DFT-HSE06 gives a Cu substitutional on Zn in BeZnS2 (Pna21, orthorhombic) (1 in 8) an energy of substitution of 2.00 eV.
DFT-HSE06 gives a Ta substitutional on Hf in Hf2Zr3TiN6 (C2/m, monoclinic) (1 in 6) (remark: doubtful) an energy of substitution of 1.50 eV.
DFT-PBEsol gives a Li substitutional on Zn in TiAu3Zn2 (P4/mmm, tetragonal) (1 in 8) an energy of substitution of -0.66 eV.
PET-OMat-S (machine-learned potential) predicts that a Hg substitutional on Ga in Mn2Zn5Ga (Pbam, orthorhombic) (1 in 4) has an energy of substitution of 0.96 eV.
WC predicts that a Zn substitutional on Cd in CdHg2STe2 (Cm, monoclinic) (1 in 6) (remark: doubtful: it includes the strain energy of another functional's geometry) has an energy of substitution of -0.03 eV.
DFT-r2SCAN gives a La substitutional on Ba in K2BaBiH (P2/m, monoclinic) (1 in 6) (remark: doubtful) an energy of substitution of 1.00 eV.
r2SCAN+D3(BJ) predicts that Pb substituting for In (site 1 of 2) in In2Ga2SeTe3 (P3m1) (1 in 8) has an energy of substitution of 1.09 eV.
DFT (LDA) predicts that a P substitutional on Se (site 1 of 3) in Cu3SbSe4 (Pmn21, orthorhombic) (1 in 16) (remark: doubtful: it includes the strain energy of another functional's geometry) has an energy of substitution of 0.48 eV.
AM05 predicts that a Se substitutional on Ga in chalcopyrite AgGaTe2 (1 in 8) (remark: doubtful: it includes the strain energy of another functional's geometry) has an energy of substitution of 2.36 eV.
DFT-r2SCAN gives a Re substitutional on Pd in Pd3In (Pm-3m, cubic) (1 in 24) (remark: doubtful) an energy of substitution of 2.25 eV.
optB88-vdW gives a S substitutional on O (3-fold site) in Mg3V2O8 (R-3m, rhombohedral) (1 in 32) (remark: doubtful: it includes the strain energy of another functional's geometry) an energy of substitution of 3.62 eV.
PET-OMat-S (machine-learned potential) gives Co substituting for Ru (next to 4 Mo, 4 Ni and 4 Ru) in MoRu4Ni3 (Pmm2) (1 in 16) an energy of substitution of 0.09 eV.
DFT-r2SCAN predicts that Ir substituting for Pt in TiTaPtAl3 (Amm2) (1 in 6) has an energy of substitution of 0.57 eV.
DFT-r2SCAN predicts that Ir substituting for Al in ZnAl2O4 spinel (Fd-3m) (1 in 8) has an energy of substitution of 7.01 eV.
BEEF-vdW gives Sr substituting for Ba in BaZnP2O7 (P-1) (1 in 4) (remark: doubtful: it includes the strain energy of another functional's geometry) an energy of substitution of 0.29 eV.
DFT-PBEsol predicts that B substituting for Ge (site 2 of 2) in Ge3N4 (P31c) (1 in 12) has an energy of substitution of 0.49 eV.